Calculated properties

Calculations on Dy-doped polar orthorhombic ZrO2 (Pca2₁) with Dy on 12.5% of cation sites and charge-compensating vacancies on 3.12% of O sites (σ = 0, Zr28Dy4O62 SQS (one configuration), monodomain, direction 1 = longest axis, direction 3 = +P defined from the fluorite structure) with DFT-r2SCAN (remark: not checked against measurements; a more distorted form of the stress-free polar phase is lower) yield a piezoelectric strain constant d33 of -1.3 pm/V, a piezoelectric strain constant d31 of -0.3 pm/V, a piezoelectric strain constant d32 of -2.8 pm/V, a piezoelectric strain constant d15 of -0.3 pm/V, a piezoelectric strain constant d24 of 11.3 pm/V and an effective thin-film piezoelectric constant d33,f, clamped in plane, along c of -2.39 pm/V.
With DFT (LDA), we obtain for wurtzite GaN with Sr on 12.5% of the cation sites and Zr on 12.5% of the cation sites (stress-free, one quasi-random Ga36Sr6Zr6N48 cell, single domain) (remark: the same calculation in r2SCAN+rVV10 missed its lab check) a piezoelectric strain constant d33 of 7.1 pm/V, a piezoelectric strain constant d31 of -3.5 pm/V, a piezoelectric strain constant d15 of -5.2 pm/V and an effective thin-film piezoelectric constant d33,f, clamped in plane, along c of 4.15 pm/V.
Calculations on wurtzite GaN with 12.5% B on the cation sublattice (unstressed single-domain crystal, disorder represented by a single Ga42B6N48 quasirandom cell) with DFT (LDA) (remark: the same calculation in r2SCAN+rVV10 missed its lab check; functionals disagree widely) yield a piezoelectric strain constant d33 of 1.8 pm/V and an effective thin-film piezoelectric constant d33,f, clamped in plane, along c of 1.24 pm/V.
With DFT (LDA), we obtain for Ti-doped polar orthorhombic ZrO2 (Pca2₁) with Ti on 25% of cation sites (σ = 0, Zr24Ti8O64 SQS (one configuration), monodomain, direction 1 = longest axis, direction 3 = +P defined from the fluorite structure) (remark: not checked against measurements; uncertain, as one strain is very soft; functionals disagree widely) a piezoelectric strain constant d33 of -3.4 pm/V.
With DFT-r2SCAN, we obtain for wurtzite ZnO with In on 12.5% of the cation sites and compensating vacancies on 6.25% of the cation sites (stress-free, one quasi-random Zn39In6O48 cell, single domain) (remark: the same calculation in r2SCAN+rVV10 missed its lab check) a piezoelectric strain constant d33 of 17.1 pm/V, a piezoelectric strain constant d31 of -7.0 pm/V, a piezoelectric strain constant d15 of -11.0 pm/V and an effective thin-film piezoelectric constant d33,f, clamped in plane, along c of 9.22 pm/V.
Calculations on Mg and Ge co-doped wurtzite AlN (16.7% and 16.7% of cation sites, respectively) (unstressed single-domain crystal, disorder represented by a single Al32Mg8Ge8N48 quasirandom cell) with DFT-r2SCAN (remark: the same calculation in r2SCAN+rVV10 missed its lab check) yield a piezoelectric strain constant d33 of 4.9 pm/V, a piezoelectric strain constant d31 of -2.1 pm/V, a piezoelectric strain constant d15 of -2.9 pm/V and an effective thin-film piezoelectric constant d33,f, clamped in plane, along c of 3.75 pm/V.
With r2SCAN+rVV10, we obtain for GaN (wurtzite), Hf content 18.8% of cation sites, compensating cation vacancies 6.25% of cation sites (unstressed single-domain crystal, disorder represented by a single Ga36Hf9N48 quasirandom cell) (remark: this method missed its lab check; functionals disagree widely) a piezoelectric strain constant d33 of 8.6 pm/V and an effective thin-film piezoelectric constant d33,f, clamped in plane, along c of 5.36 pm/V.
With DFT-HSE06, we obtain for ZnO (wurtzite), Sc content 4.17% of cation sites, compensating cation vacancies 2.08% of cation sites (unstressed single-domain crystal, disorder represented by a single Zn45Sc2O48 quasirandom cell) (remark: the same calculation in r2SCAN+rVV10 missed its lab check; functionals disagree widely) a piezoelectric strain constant d33 of 16.4 pm/V and an effective thin-film piezoelectric constant d33,f, clamped in plane, along c of 9.04 pm/V.
Calculations on polar orthorhombic (Pca21) HfO2 with Cd on 6.25% of the cation sites and compensating vacancies on 3.12% of the O sites (stress-free, one quasi-random Hf30Cd2O62 cell, single domain, axis 1 the long one and 3 along the polarization as counted from fluorite) with DFT-r2SCAN (remark: not checked against measurements) yield a piezoelectric strain constant d33 of -1.0 pm/V, a piezoelectric strain constant d31 of -2.8 pm/V, a piezoelectric strain constant d32 of -2.2 pm/V, a piezoelectric strain constant d15 of -2.5 pm/V, a piezoelectric strain constant d24 of 5.9 pm/V and an effective thin-film piezoelectric constant d33,f, clamped in plane, along c of -2.61 pm/V.
Calculations on ZrO2 in the polar orthorhombic Pca2_1 structure with Gd replacing 6.25% and Ce replacing 3.12% of the cations, charge-balanced by vacancies on 1.56% of the O sites (σ = 0, Zr29Gd2CeO63 SQS (one configuration), monodomain, direction 1 = longest axis, direction 3 = +P defined from the fluorite structure) with DFT-r2SCAN (remark: not checked against measurements) yield a piezoelectric strain constant d33 of -1.8 pm/V, a piezoelectric strain constant d31 of -2.5 pm/V, a piezoelectric strain constant d32 of -3.3 pm/V, a piezoelectric strain constant d15 of -2.6 pm/V, a piezoelectric strain constant d24 of 9.7 pm/V and an effective thin-film piezoelectric constant d33,f, clamped in plane, along c of -3.62 pm/V.
With DFT-HSE06, we obtain for Ca and Zr co-doped wurtzite GaN (4.17% and 4.17% of cation sites, respectively) (unstressed single-domain crystal, disorder represented by a single Ga44Ca2Zr2N48 quasirandom cell) (remark: the same calculation in r2SCAN+rVV10 missed its lab check) a piezoelectric strain constant d33 of 4.1 pm/V, a piezoelectric strain constant d31 of -1.9 pm/V, a piezoelectric strain constant d15 of -3.3 pm/V and an effective thin-film piezoelectric constant d33,f, clamped in plane, along c of 2.92 pm/V.
With r2SCAN+rVV10, we obtain for cation-codoped polar orthorhombic Hf0.5Zr0.5O2 containing Sc (3.12% of cation sites) and Ta (3.12% of cation sites) (σ = 0, Hf15Zr15ScTaO64 SQS (one configuration), monodomain, direction 1 = longest axis, direction 3 = +P defined from the fluorite structure) (remark: not checked against measurements) a piezoelectric strain constant d33 of -2.3 pm/V, a piezoelectric strain constant d31 of -2.8 pm/V, a piezoelectric strain constant d32 of -2.3 pm/V, a piezoelectric strain constant d15 of -2.8 pm/V, a piezoelectric strain constant d24 of 7.3 pm/V and an effective thin-film piezoelectric constant d33,f, clamped in plane, along c of -3.88 pm/V.
Calculations on Mg-doped polar orthorhombic Hf0.5Zr0.5O2 (Pca2₁) with Mg on 9.38% of cation sites and charge-compensating vacancies on 4.69% of O sites (σ = 0, Zr15Hf14Mg3O61 SQS (one configuration), monodomain, direction 1 = longest axis, direction 3 = +P defined from the fluorite structure) with DFT-HSE06 (remark: not checked against measurements) yield a piezoelectric strain constant d33 of -0.9 pm/V, a piezoelectric strain constant d31 of 2.7 pm/V, a piezoelectric strain constant d32 of -2.5 pm/V, a piezoelectric strain constant d15 of 4.6 pm/V, a piezoelectric strain constant d24 of 16.0 pm/V and an effective thin-film piezoelectric constant d33,f, clamped in plane, along c of -1.16 pm/V.
With DFT-HSE06, we obtain for wurtzite Al0.67Sc0.33N with Ca on 4.17% of the cation sites and Si on 4.17% of the cation sites (stress-free, one quasi-random Al28Sc16Si2Ca2N48 cell, single domain) (remark: the same calculation in r2SCAN+rVV10 missed its lab check) a piezoelectric strain constant d33 of 21.5 pm/V, a piezoelectric strain constant d31 of -8.0 pm/V, a piezoelectric strain constant d15 of -2.9 pm/V and an effective thin-film piezoelectric constant d33,f, clamped in plane, along c of 11.42 pm/V.
With DFT (LDA), we obtain for Li and Sc co-doped wurtzite ZnO (25% and 25% of cation sites, respectively) (unstressed single-domain crystal, disorder represented by a single Zn24Li12Sc12O48 quasirandom cell) (remark: the same calculation in r2SCAN+rVV10 missed its lab check; uncertain, as one strain is very soft) a piezoelectric strain constant d33 of 148.0 pm/V, a piezoelectric strain constant d31 of -61.5 pm/V and a piezoelectric strain constant d15 of -5.8 pm/V.
With DFT (LDA), we obtain for polar orthorhombic (Pca21) HfO2 with Ti on 6.25% of the cation sites (stress-free, one quasi-random Hf30Ti2O64 cell, single domain, axis 1 the long one and 3 along the polarization as counted from fluorite) (remark: not checked against measurements) a piezoelectric strain constant d33 of -2.4 pm/V, a piezoelectric strain constant d31 of -2.3 pm/V, a piezoelectric strain constant d32 of -2.0 pm/V, a piezoelectric strain constant d15 of -2.6 pm/V, a piezoelectric strain constant d24 of 8.1 pm/V and an effective thin-film piezoelectric constant d33,f, clamped in plane, along c of -3.79 pm/V.